PET-OMat-S (machine-learned potential) predicts that tetragonal La$_3$PtTe$_2$ (#139) has a stiffness matrix element C44 of 15.92 GPa, a Poisson's ratio ν$_H$ in the Hill approximation of 0.328, an isotropic aggregate V$_P$ of 3.385 km s⁻¹, a polycrystalline transverse sound velocity of 1.714 km s⁻¹ and a Debye temperature from elastic constants of 179.6 K.
SevenNet-0 (machine-learned potential) predicts that trigonal Y$_3$As$_2$Bi (#164) has a stiffness matrix element C44 of 40.22 GPa, a Poisson's ratio ν$_H$ in the Hill approximation of 0.311, an isotropic aggregate V$_P$ of 3.931 km s⁻¹, a polycrystalline transverse sound velocity of 2.059 km s⁻¹ and a Debye temperature from elastic constants of 228.8 K.